| formula | symmetry | system | method | average DOS within approximately ±0.4 eV of the Fermi level [states/eV per atom] |
|---|---|---|---|---|
| Hf₃NbS₈ | P3̄m1, No. 164 | - | optB88-vdW | 0.219 |
| BaCuPdSb₂ | P4/nmm, No. 129 | neutral point defect Cu_Sb (5-fold site), calculated in a cell of 30 atoms | DFT-LDA | 0.417 |